Formula	Space group	Theory	Result	experimental value
Al₄Sb₂AsP	P4̄2m	DFT-PBE	elastic constant C13 43.60 GPa; elastic constant C33 92.59 GPa; elastic constant C44 43.63 GPa; Poisson's ratio (Hill average) 0.257; Vickers hardness (empirical estimate) 5.252 GPa; longitudinal speed of sound in a polycrystal 5.393 km/s	-
TaTiCN	P4/mmm	DFT-PBE	elastic constant C13 126.8 GPa; elastic constant C33 655.8 GPa; elastic constant C44 164.7 GPa; Drude plasma energy (mean over directions) 7.462 eV; Drude plasma energy (in the basal plane) 7.522 eV; Drude plasma energy (along c) 7.340 eV	-
GaScAu₂S₄	P3̄m1	r2SCAN+D3(BJ)	elastic constant C13 58.54 GPa; elastic constant C33 309.5 GPa; elastic constant C44 6.93 GPa; Poisson's ratio (Hill average) 0.371; longitudinal speed of sound in a polycrystal 4.139 km/s; transverse speed of sound in a polycrystal 1.874 km/s	-
NbTaC	P3m1	DFT-PBE	elastic constant C13 130.2 GPa; elastic constant C33 459.5 GPa; elastic constant C44 105.6 GPa; resistivity times mean free path, ρλ (in the basal plane) 26.83 10⁻¹⁶ Ω m²; Poisson's ratio (Hill average) 0.279; longitudinal speed of sound in a polycrystal 6.010 km/s	-
Bi₂Mg₂Ca	P3̄m1	DFT-PBE	elastic constant C13 18.98 GPa; elastic constant C33 59.62 GPa; elastic constant C44 23.24 GPa; Poisson's ratio (Hill average) 0.238; longitudinal speed of sound in a polycrystal 3.447 km/s; transverse speed of sound in a polycrystal 2.020 km/s	-
Mg3S2Te	P3m1	DFT (LDA)	elastic constant C13 34.63 GPa; elastic constant C33 86.12 GPa; elastic constant C44 11.99 GPa; Poisson's ratio (Hill average) 0.361; longitudinal speed of sound in a polycrystal 4.975 km/s; transverse speed of sound in a polycrystal 2.321 km/s	-
MoSeTe	R3m	DFT (LDA)	elastic constant C13 18.94 GPa; elastic constant C33 47.33 GPa; elastic constant C44 20.90 GPa	-
Pd₂GeSi	P4/mmm	DFT-PBE	elastic constant C13 126.1 GPa; elastic constant C33 163.1 GPa; elastic constant C44 26.55 GPa; Poisson's ratio (Hill average) 0.424; longitudinal speed of sound in a polycrystal 4.413 km/s; transverse speed of sound in a polycrystal 1.600 km/s	-
Al₆SbAs₅	P3m1	DFT (LDA)	elastic constant C13 37.64 GPa; elastic constant C33 139.5 GPa; elastic constant C44 33.49 GPa	-
AlGa₂InO₆	R3	DFT-PBEsol	elastic constant C13 114.9 GPa; elastic constant C33 307.9 GPa; elastic constant C44 80.20 GPa; Poisson's ratio (Hill average) 0.300; longitudinal speed of sound in a polycrystal 7.242 km/s; transverse speed of sound in a polycrystal 3.872 km/s	-
Al₃SbPAs	P3m1	DFT-PBE	elastic constant C13 32.06 GPa; elastic constant C33 130.3 GPa; elastic constant C44 32.28 GPa; Poisson's ratio (Hill average) 0.256; Vickers hardness (empirical estimate) 5.578 GPa; longitudinal speed of sound in a polycrystal 5.702 km/s	-
Zn₃BeS₄	P3m1	DFT-PBEsol	elastic constant C13 47.78 GPa; elastic constant C33 169.7 GPa; elastic constant C44 32.16 GPa; Poisson's ratio (Hill average) 0.301; longitudinal speed of sound in a polycrystal 5.863 km/s; transverse speed of sound in a polycrystal 3.129 km/s	-
InCdScO₄	R3m	DFT-PBEsol	elastic constant C13 96.50 GPa; elastic constant C33 234.3 GPa; elastic constant C44 25.86 GPa; Poisson's ratio (Hill average) 0.386; longitudinal speed of sound in a polycrystal 5.783 km/s; transverse speed of sound in a polycrystal 2.494 km/s	-
NaCaLaCl6	P312	DFT-PBE	elastic constant C13 19.41 GPa; elastic constant C33 31.39 GPa; elastic constant C44 15.42 GPa	-
La2YAl3O9	P-3m1	r2SCAN+D3(BJ)-ATM	elastic constant C13 104.6 GPa; elastic constant C33 443.5 GPa; elastic constant C44 130.1 GPa; Poisson's ratio (Hill average) 0.227; longitudinal speed of sound in a polycrystal 8.137 km/s; transverse speed of sound in a polycrystal 4.836 km/s	-
SnTi₂PbO₆	P4mm	DFT-PBEsol	elastic constant C13 66.00 GPa; elastic constant C33 47.01 GPa; elastic constant C44 41.57 GPa; Poisson's ratio (Hill average) 0.268; longitudinal speed of sound in a polycrystal 4.348 km/s; transverse speed of sound in a polycrystal 2.447 km/s	-
Ga₅P₂As₂Sb	I4̄m2	DFT-PBEsol	elastic constant C13 50.13 GPa; elastic constant C33 111.1 GPa; elastic constant C44 53.35 GPa	-
hcp Ag	P63/mmc	BLYP	elastic constant C13 54.63 GPa; elastic constant C33 126.9 GPa; elastic constant C44 19.66 GPa; Poisson's ratio (Hill average) 0.377; longitudinal speed of sound in a polycrystal 3.374 km/s; transverse speed of sound in a polycrystal 1.498 km/s	Ag (Fm-3m): longitudinal speed of sound = 3700 m/s (298 K, approximate typical value), transverse speed of sound = 1.6 km/s (0.99 fine); Ag (fcc, Fm-3m): Poisson's ratio = 0.37 (annealed)
CdZn4SSe4	R3m	DFT-PBE	elastic constant C13 36.13 GPa; elastic constant C33 98.18 GPa; elastic constant C44 16.51 GPa; Poisson's ratio (Hill average) 0.337; longitudinal speed of sound in a polycrystal 4.065 km/s; transverse speed of sound in a polycrystal 2.017 km/s	-
CoFe₆Mn	P4/mmm	DFT-PBE	elastic constant C13 154.7 GPa; elastic constant C33 280.5 GPa; elastic constant C44 129.2 GPa; largest spin moment on one atom 2.347 μB; Poisson's ratio (Hill average) 0.290; longitudinal speed of sound in a polycrystal 6.259 km/s	-
Al₃As₂Sb	I4̄m2	DFT (LDA)	elastic constant C13 49.63 GPa; elastic constant C33 101.0 GPa; elastic constant C44 48.78 GPa; Poisson's ratio (Hill average) 0.260; Vickers hardness (empirical estimate) 5.801 GPa; longitudinal speed of sound in a polycrystal 5.426 km/s	-
Ga₄TeSe₂S	P3m1	PBE+D3(BJ)	elastic constant C13 10.81 GPa; elastic constant C33 40.27 GPa; elastic constant C44 9.87 GPa; Poisson's ratio (Hill average) 0.246	-
Sr₂RbAsBr₂	P6̄m2	DFT-PBEsol	elastic constant C13 11.86 GPa; elastic constant C33 49.91 GPa; elastic constant C44 12.99 GPa; Poisson's ratio (Hill average) 0.271; longitudinal speed of sound in a polycrystal 3.288 km/s; transverse speed of sound in a polycrystal 1.843 km/s	-
HgZnSSe	R3m	RPBE	elastic constant C13 37.17 GPa; elastic constant C33 93.61 GPa; elastic constant C44 16.10 GPa	-